First-principles data

DFT-PBEsol run on monoclinic ZrO2 (P21/c), As on O's site, threefold O site, charge +5, As relaxed off the site, like an interstitial beside a vacancy finished: d(As–O) for the nearest O atom among the neighbours of As and of its original site = 1.82 Å, As–O stretching force constant for the nearest O among the neighbors of As and of its initial site = 14.1 eV/Å², distance r(As–O) to the 2nd nearest of the O atoms adjacent to As or to its site before relaxation = 1.86 Å, spring constant for stretching between arsenic and the 2nd closest oxygen atom adjacent to it or to its initial position = 10.5 eV/Å², distance r(As–O) to the 3rd nearest of the O atoms adjacent to As or to its site before relaxation = 1.91 Å, As–O bond-stretching force constant (3rd closest O atom among the neighbours of As and of its original site) = 5.6 eV/Å²